{"formula": "PbSi3CGe3", "sg": "R3m", "xc": "MS2", "remark": "doubtful: it includes the strain energy of another functional's geometry", "E_form [eV per atom]": 0.34}
{"formula": "CaCo2Ge2", "sg": "I4/mmm", "xc": "MACE-MPA-0 (machine-learned potential)", "remark": "without LO-TO splitting", "top zone-centre optical mode [cm^-1]": 263}